DFT results

We ran GGA-PBEsol on the (110) surface of lithium aluminum selenide (I-42d) (8.3 Å slab) and found that its valence band maximum below the vacuum level is 6.13 eV. We ran HSE06+D3(BJ) on a 2D slab of Zr4S5SeTe2 (Pm) (2-layer) (remark: doubtful: this k-mesh is coarse for a metal) and found that its valence band maximum below the vacuum level is 5.49 eV.